Computed values

- BSi2Bi (space group I-42d, no. 122): LDA (remark: doubtful: it includes the strain energy of another functional's geometry) formation energy per atom 0.28 eV atom⁻¹
- MgZr2In (space group Fm-3m, no. 225): r2SCAN-L formation energy per atom -0.12 eV atom⁻¹
- Zr2AuZn (space group Pmm2, no. 25): r2SCAN formation energy per atom -0.38 eV atom⁻¹
- Sn3S2Se4 (space group P-3m1): optB88-vdW formation energy per atom -0.39 eV atom⁻¹